wz-GaN with a cation-site Dy concentration of 25%, fully relaxed Ga36Dy12N48 supercell, one special quasi-random structure / HSE06 on r²SCAN+rVV10 geometries (remark: this method missed its lab check; 4f levels left out) / calculated band gap (counting any defect levels): 3.04 eV
polar orthorhombic (Pca21) ZrO2 with La on 6.25% of the cation sites and compensating vacancies on 1.56% of the O sites, σ = 0, Zr30La2O63 SQS (one configuration), lowest path found for P reversal of 32 f.u., no constraint on the path / HSE06 on r²SCAN+rVV10 geometries / calculated band gap (at the transition state): 5.15 eV